Formula	Symmetry	Theory	Result
Sc2Zn3Al	P6_3/mmc, hexagonal	HSE06	density of states within about 0.4 eV of the Fermi level 0.562 states/eV per atom
Ni6In2Sn3Sb	Pmm2	PBEsol	bulk modulus 125 GPa